DFT results

Ti4NiZn (space group P4/mmm) / r2SCAN / room-temperature resistivity: 46.0 μΩ cm
Bi$_3$Se$_4$ (space group R$\bar{3}$m, No. 166) / PBEsol + SOC / room-temperature resistivity: 89.0 μΩ cm